DFT results

With PBEsol+DMFT, we obtain for BaPbMnO4 (#42) (at the lattice parameters of BaCaMnO4) a largest lasting moment of a d shell in the paramagnet of 2.903 μB and a largest instantaneous moment of a d shell of 3.106 μB.